DFT results

compound	system	theory	remark	initial-state O 1s binding-energy shift (relative to its element's mean in the defect-free film) [eV]	initial-state O 1s binding-energy shift (relative to the same atom without the defect) [eV]
amorphous InGaZnO4 of low density (5.24 g/cm³)	O atom (bonded to 1 In, 1 Ga and 2 Zn; to 1 In, 1 Ga and 1 Zn without the defect; 3.05 Å from the defect) at an O vacancy (charge 0; the missing O was bonded to 1 In and 2 Zn; nearest metals Zn at 1.6 Å, In at 1.8 Å, Zn at 2.1 Å, Zn at 3.8 Å and In at 4.0 Å)	r2SCAN meta-GGA	not checked against measurements; a learned potential made the glass; with the core hole its sign may differ	0.10	0.26